DFT results

Within optB88-vdW, Sr4AsP3F4 in Cm (remark: doubtful: it includes the strain energy of another functional's geometry) is found to have a mixing energy relative to SrAsF and SrPF in the Cmcm structure of 2.892 meV/atom.